Compound  Space group  System  Functional  Remark  Result
diamond cubic Si  Fd3̄m, cubic  interstitial Zn (Znᵢ), q = +1, S = 1/2, n_def = 1 × 10²⁰ cm⁻³, no scattering by free electrons or holes  HSE06 (partly with r2SCAN force constants) + T-matrix and Boltzmann transport  the same calculation in r2SCAN missed its lab check on dopants that give free carriers; leaves out scattering by the defect's spin or reorientation  lattice thermal conductivity at 200 K 118 W/(m K); lattice thermal conductivity at 400 K 63.9 W/(m K); lattice thermal conductivity at 600 K 45.2 W/(m K)
reaction NH₃* + F* → NH₂* + HF* on Mo(110) precovered with 10.7 F per nm²  -  periodic surface cell of 1.12 square nanometres  r2SCAN+rVV10//rev-vdW-DF2  not checked against measurements; the layer rearranges into a higher form than its reference, and a lower one may exist; an adsorbed state may be short-lived; the layer has a lower arrangement that the search missed  reaction energy (each species adsorbed separately) 0.71 eV
WSi₂  I4/mmm, tetragonal  one B atom captured by the W monovacancy, B adjacent to 4 Si and 3 W, including the cost of creating the vacancy, B₂H₆ as B source with H₂ as by-product, elemental reservoir for the removed W  RPBE on rescaled r2SCAN geometries  not checked against measurements; vacancy energies converge slowly with the cell's size in this crystal  solution energy (without zero-point energy) 4.89 eV; solution energy (with zero-point energy from r2SCAN) 4.58 eV
the 180° domain wall on (010) in polar orthorhombic (Pca21) HfO2  -  with the tetragonal pattern kept and the polar layers in register, at -1% biaxial strain across the polar axis  HSE06 on r2SCAN+rVV10 geometries  not checked against measurements  wall energy 410.3 mJ/m²; barrier for the whole wall to move one step (with oxygen staying in its cation tetrahedron) 57.3 mJ/m²